Simulation summary

Within DFT (r2SCAN), ScVSi (space group P4/nmm, #129) (remark: the magnetic order is undecided) is found to have a net spin moment of 0.20 μB/atom.
Within DFT (r2SCAN), Sr6Ca2Co5Fe3O24 (space group P2, #3) is found to have a ΔE_f of -2.07 eV/atom.
Within r2SCAN+rVV10, Li2MgCl4 (space group Imma) is found to have a net spin moment of 0.00 μB/atom.
CaV2O6 (space group C2/m, #12) was studied in DFT (r2SCAN), where its electronic contribution to the dielectric constant from r2SCAN equals 3.74.
wurtzite BP (space group P63mc, #186) was studied in r2SCAN+rVV10, where its net spin moment equals 0.00 μB/atom.
The (110) surface of InSb2Se (space group P4/mmm, #123) was studied in r2SCAN+rVV10, where its work function equals 4.36 eV.
MoIn31P32 (space group Cmm2, #35) was studied in r2SCAN+rVV10, where its mass per unit volume equals 4.75 g/cc and its cohesive energy (E_coh) equals 3.47 eV/atom.
The (101) surface of CoZn3 (space group I4/mmm, #139) was studied in DFT (r2SCAN), where its surface formation energy equals 1.50 J/m^2.
Within r2SCAN+U, the (10-14) surface of ScCr(BO3)2 (space group R-3, #148) (on: cation) is found to have a NH3 adsorption energy at a metal or metalloid cation site of -1.68 eV.
Within r2SCAN+rVV10, La5YS8 (space group I-4, #82) (remark: 66% if the elements aren't told apart) is found to have a percentage of total facet area from the dominant form in the equilibrium morphology of 22 %.
TbAl2Si2 (space group P-3m1, #164) was studied in DFT (r2SCAN) (remark: 4f moments left out), where its net spin moment equals 0.00 μB/atom.
Within DFT (r2SCAN), BiOS (space group Cmce, #64) is found to have a mass per unit volume of 7.76 g/cc, an E_hull (compound itself excluded from the hull) of 123 meV per atom and a cohesive energy (E_coh) of 3.52 eV/atom.
Within DFT (r2SCAN), the (100) surface of NaLiW4O12 (space group Amm2, #38) is found to have a work function of 3.56 eV.
LaZn11 (space group I41/amd, #141) was studied in DFT (r2SCAN), where its average volume per atom equals 15.8 Å³ per atom.
AgAlTe2 (space group I-42d, #122) was studied in DFT (r2SCAN), where its mass per unit volume equals 5.27 g/cc, its E_hull (compound itself excluded from the hull) equals -49 meV per atom and its cohesive energy (E_coh) equals 3.19 eV/atom.
Within DFT (r2SCAN), Sr3Pd2Cu (space group Pnma, #62) is found to have an average volume per atom of 27.8 Å³ per atom.